At the ωB97M-V/C-PCM//B3LYP-D4 level, the aqueous oxidation of the Si-B bond of Si(OH)3-BH3⁻ (a cluster model of boron-doped silicon) by HO2⁻ (single-step oxidation in 1 M etchant, 3 extra water molecules treated explicitly) (remark: this method missed its lab check; continuum solvation is poor at so high a charge) shows a largest free energy barrier at 25 °C measured from the reactants or any preceding minimum of 87.9 kJ mol⁻¹ and a decadic logarithm of the Eyring–Polanyi rate per bond in s⁻¹ at 25 °C with etchant at 1 mol dm⁻³ of -2.6.
At the HSE06 level, a Rh_Al center in α-Al2O3 in R-3c (charge -3, spin 1/2, about C1 symmetry, nucleus: O with 3 Al at 1.81 to 1.83 Å and 1 Rh at 2.05 Å, 2.05 Å from the atom with the most spin) (remark: this charge is never the stable one) shows a ¹⁷O principal hyperfine coupling constant (smallest in magnitude) of 0.92 MHz, a ¹⁷O HFC principal value Aii (second largest in magnitude) of 1.89 MHz, a ¹⁷O principal hyperfine coupling constant (largest in magnitude) of -14.9 MHz and a core spin-polarisation contribution to A_iso(¹⁷O) of 3.03 MHz.